| Crystal | Symmetry | Functional | Remark | Excess enthalpy over a mechanical mixture of Pm-3m TiRu and Pm-3m TaRu [meV per atom] |
|---|---|---|---|---|
| Ta-Ti-Ru compound Ta3TiRu4 | Im-3m | SevenNet-0 (machine-learned potential) | doubtful: the cell and its end members may not have kept one structure | -1.717 |